Within rev-vdW-DF2, SiF<sub>2</sub>* dissociation to SiF* and F* on Mo/Si-terminated t-MoSi<sub>2</sub>(110) is found to have a r(Si···F) of the scissile bond in the transition structure of 2.37 Å, an absolute value of the transition-state imaginary frequency, frozen slab of 199 cm-1, a net adsorbate charge at the transition state from Bader analysis of -0.82 e and a ZPE difference between transition state and initial state of -0.02 eV.
Within PBEsol (partly with r2SCAN force constants) + T-matrix and Boltzmann transport, the point defect Zn<sub>i</sub> in zinc-blende indium monoarsenide (charge state +2, free-carrier scattering neglected, defect concentration 1 × 10²⁰ cm⁻³) (remark: the same calculation in r2SCAN missed its lab check on dopants that give free carriers; the defect's scattering is probably a little low; the host's gap nearly or wholly closes in this functional) is found to have a reduction in lattice thermal conductivity at 300 K of 39 % and a 300 K thermal resistivity rise due to defects of 31 m K/kW.
The point defect Ag<sub>Ga</sub> in zinc-blende gallium monophosphide in F-43m (N↑ − N↓ equivalent to 3 μB at q = +1 and 2 μB at q = 0) was studied in HISS (remark: the spin is unsure), where its ΔQ (+1/0) equals 1.96 amu^½ Å and its largest single-atom relaxation between charge states +1 and 0 equals 0.08 Å.
gaseous GaMe2(iPr-amd)⁺ (doublet, cation of: (N,N'-diisopropylacetamidinato)dimethylgallium) was studied in ωB97X-D3(BJ), where its ZPE correction equals 8.641 eV.
Within r2SCAN+rVV10, the etch step *RuO2 + *F → RuO2F(g) (the Ru is an adatom, and takes F from the terrace) on Ru(10-10) with 9.8 F per nm² on its terrace (0.92 nm² cell) (remark: r2SCAN+rVV10's magnetism here may be an artefact; the open-shell product is less sure) is found to have a ZPE correction to ΔE<sub>r</sub> to the separated products of -0.05 eV.
Within RPBE//rev-vdW-DF2, the Al(C<sub>2</sub>H<sub>5</sub>)<sub>2</sub>I* → Al(C<sub>2</sub>H<sub>5</sub>)<sub>2</sub>* + I* step on a η2-CuAl(001) slab with Al/Cu termination, Miller indices referred to axes b < c < a (remark: the saddle has no imaginary mode on a rigid slab) is found to have an activation energy (E<sub>a</sub>) relative to the adsorbed reactant state of 0.36 eV and an apparent activation energy relative to the gas-phase reactant of -0.34 eV.
Within r2SCAN, metallic silver (Ag) in Fm-3m (stretched along [100], otherwise unconstrained) is found to have an elastic strain energy per atom under a tensile strain of 1% of 0.2 meV atom⁻¹, an elastic strain energy per atom under a tensile strain of 2.5% of 1.5 meV atom⁻¹, an elastic strain energy per atom under a tensile strain of 5% of 6.4 meV atom⁻¹, an elastic strain energy per atom under a tensile strain of 7.5% of 15.2 meV atom⁻¹ and an elastic strain energy per atom under a tensile strain of 10% of 27.7 meV atom⁻¹.
a single Ir adatom on bare ZrN(100) was studied in r2SCAN+rVV10 (remark: the program warned about an electronic state), where its closest Zr separation at the diffusion saddle point (lowest-barrier hop) equals 2.51 Å, its perpendicular height at the transition state for the most favourable hop, referenced to the clean surface's highest atom equals 2.06 Å, its q<sub>Bader</sub>(TS), lowest-barrier hop equals -1.12 e and its absolute Hirshfeld spin moment of the adatom at the saddle point of the easiest hop equals 0.10 μ_B.
Within optB88-vdW//rev-vdW-DF2, SiH<sub>2</sub>I<sub>2</sub>(ads) → SiHI<sub>2</sub>(ads) + H(ads) on iPr-amd-precovered (1.3 nm⁻²) Co/Si-terminated CoSi(100) (1.56 nm² cell, iPr-amd: N,N'-diisopropylacetamidinate) (remark: the same calculation in rev-vdW-DF2 missed its lab check on clean surfaces' barriers; a bond is so stretched that an adsorbate may be little more than its pieces) is found to have a reverse E<sub>a</sub> relative to isolated adsorbed products of 0.70 eV.
the reaction RhCl3* → RhCl2* + Cl* on Al/Rh-terminated RhAl(110) precovered with 15.8 Rh per nm² (1.01 nm² cell) was studied in RPBE//rev-vdW-DF2 (remark: the surface itself rearranges), where its apparent activation energy relative to the gas-phase reactant equals -3.37 eV.
Within ωB97X-D3(BJ), the saddle point for gas-phase formation of CH<sub>3</sub>Si(CH<sub>3</sub>)<sub>2</sub>GeH<sub>2</sub>Cl from SiCl(CH<sub>3</sub>)<sub>3</sub> and GeH<sub>2</sub> by insertion (via the spin-singlet route) is found to have a d(Si–Cl) of the breaking bond of 2.40 Å, a breaking-bond Si-Cl MBO of 0.57, a bond-forming Si···Ge distance of 2.61 Å, a Mayer bond order of the incipient Si···Ge bond of 0.60, a bond-forming Ge···Cl distance of 2.37 Å and a Mayer bond order of the incipient Ge···Cl bond of 0.59.
Within ωB97M-V/SMD//B3LYP-D4, TS1 for Si–Ge bond cleavage in SiH<sub>2</sub>(GeH<sub>3</sub>)-GeH<sub>3</sub> (SiGe cluster model) by aqueous OH⁻ (no further explicit waters, etchant at 1 mol/L, associative path; at this point: Si-O forms) is found to have a Wiberg bond index of the Si–Ge bond to the leaving group of 1, an IAO-derived charge of the silicon center of 0.32 e, a q<sub>IAO</sub>(leaving Ge) of 0.23 e and a Wiberg bond order (WBO) of the forming silicon–oxygen bond of 0.06.
interstitial H near the interface of Al2O3 on Si(001) (0.2 Å into the amorphous Al2O3 from interface 1, the upper (001) face of Si against Al2O3, bonded to 1 O at charge +1, bonded to 1 Si at charge -1) was studied in TASK (remark: one site in one model; a metastable level in HSE06; its rebonding leaves an atom further out short of a bond; the same calculation in HSE06 missed its lab check), where its Fermi energy relative to the Si VBM at which charge states 0 and -1 are equally stable equals 0.26 eV.
Within r2SCAN, an N vacancy with added OH near the interface of Si3N4 on the polar faces of GaN (at a depth of 1.4 Å in GaN, measured from interface 1 between its Ga face (0001) and Si<sub>3</sub>N<sub>4</sub>) (remark: one site in one model; the passivant doesn't stay bonded at the defect; this method missed its lab check) is found to have a bond length N-H (q = +2) of 1.015 Å, an ω<sub>e</sub> of the N-H stretch, charge state +2 of 3491 cm-1, an anharmonic ν(N-H), q = +2 of 3338 cm-1, a harmonic N-D bond-stretching wavenumber, charge state q = +2 of 2551 cm-1 and a N-D local vibrational mode (LVM) frequency with anharmonic correction, charge state +2 of 2468 cm-1.
Within r2SCAN ΔSCF, an O atom (neighbours Zn at 2.00 Å (which has 4 O), In at 2.19 Å (6 O), In at 2.27 Å (6 O), In at 2.28 Å (6 O)) in In-Zn-O in the amorphous phase (In:Zn at. ratio 2:1) (melt-quench model no. 6, without defects) (remark: not checked against measurements; a learned potential made the glass) is found to have a ΔBE(O 1s) relative to the O mean in the defect-free film of 0.12 eV.
CoCp2 adsorbed on bare β-Ga2O3(010) (coverage 0.73 per nm², intact) was studied in r2SCAN+rVV10 (remark: the surface is metastable, as it has a lower form; at best metastable, as a reacted form is lower in r2SCAN+rVV10), where its shortest C-Ga bond length between adsorbate and surface equals 2.12 Å, its largest change in Co-C bond length on adsorption equals 0.110 Å, its largest C-C bond length change upon adsorption equals 0.067 Å and its largest change in C-H bond length on adsorption equals 0.015 Å.
Within PBEsol ΔSCF on HSE06 geometries, a Ga atom (bonded to 3 N at 1.97 to 2.07 Å and 1 Ga at 2.65 Å; 1.9 Å from the defect's centre; 4.5 Å into the GaN from the interface) (the higher in binding energy of 2 such) at an N vacancy (charge -1; 3.4 Å into the GaN from the interface) in a stack of SiO<sub>2</sub>/GaN(1-100) (remark: atoms' shifts narrowly missed their lab check; one small model of the interface) is found to have a ΔBE(Ga 2p) vs. the interior average of defect-free GaN of -0.83 eV, a Ga 2p binding energy shift due to initial-state effects, relative to the line averaged over the GaN interior before the defect is introduced of -0.40 eV and a Ga 2p CLS, final-state term (zero at the mean line inside defect-free GaN) of -0.43 eV.
An N atom (bonded to 6 Ti at 2.10 to 2.17 Å; 3.0 Å from the defect's centre; 2.1 Å into the electrode from the electrode's outer plane) at O on N's site (4.3 Å into the electrode from the electrode's outer plane) in a stack of amorphous Al2O3 between TiN(001) electrodes with 5.2 more O per nm² was studied in LAK ΔSCF on r2SCAN geometries (remark: atoms' shifts narrowly missed their lab check; one small model of the interface; the stack has a lower, rebuilt form), where its defect-induced shift in the N 1s binding energy of the same atom equals 0.12 eV.
Within PW6B95-D3(BJ)//ωB97X-D3(BJ), the gas-phase insertion MoBr4 + SiF2 → Mo(SiBrF2)Br3 (remark: the same calculation in ωB97M-V missed its lab check on transition metals' reaction enthalpies) is found to have an enthalpy change of the reaction at 298 K of -133.0 kJ mol⁻¹.
Within r2SCAN, interstitially incorporated Zn in amorphous GeO<sub>2</sub> (total charge +1, E<sub>F</sub> halfway between the band edges, sample mean over cells with the metal at each cell's lowest-energy site) (remark: not checked against measurements; a learned potential made the glass; charge or spin leaves the guest in some cells) is found to have a dissolution energy relative to bulk Zn of 0.03 eV and a solution energy relative to an isolated Zn atom of -1.44 eV.
Within ωB97X-D3(BJ), the gas-phase protolysis Ru(acac)2(CO)2 + N2H4 → Ru(NH2NH)(acac)(CO)2 + Hacac (Hacac: acetylacetone (enol), acac: acetylacetonate) is found to have an entropy change from separated reactants to the transition state on the singlet potential energy surface at 298 K and 1 bar of -175.4 J/(mol K) and a ΔE<sub>ZPE</sub> (singlet TS minus separated reactants) of 1.8 kJ mol⁻¹.
Within rev-vdW-DF2, the dissociation of adsorbed CH<sub>2</sub>CHCH(CH<sub>2</sub>)O into adsorbed CH<sub>2</sub>CHCHCH<sub>2</sub> and O on Rh(100) is found to have a r(C···O) of the scissile bond in the transition structure of 2.01 Å, an absolute value of the transition-state imaginary frequency, frozen slab of 406 cm-1, a net adsorbate charge at the transition state from Bader analysis of -0.71 e and a ZPE difference between transition state and initial state of -0.07 eV.
free-standing wz-AlN(0001) (bulk space group P6_3mc, thickness of 7 cation layers) (2×2 cell, 3 OH⁻ on the positive face and 3 H⁺ on the negative face, 1 La substituting Al per 33 Å² cell, dopants in the outermost cation layer of the positive face) was studied in one-shot HSE06 on r2SCAN+rVV10 orbitals and geometries (remark: the same calculation in r2SCAN+rVV10 missed its lab check; includes a lasting rearrangement of the host), where its ΔE<sub>seg</sub> referenced to the film's central layers (negative if exothermic) equals -5.636 eV per La.
Within r2SCAN on HSE06 geometries, the W<sub>In</sub>–Li<sub>Zn</sub> center in indium gallium zinc oxide (InGaZnO<sub>4</sub>) in P2/m (Ga and Zn ordered in rows, charge 0, spin 1, on the In site with 6 O at a mean 2.19 Å, about C1 symmetry, nucleus: In with 6 O at 2.14 to 2.23 Å, 3.33 Å from the atom with the most spin, mean of 2 alike) (remark: sensitive to the k-mesh) is found to have an e²Qq/h of ¹¹⁵In of 147 MHz and a Voronoi atomic spin population ρ of 0.020 electrons.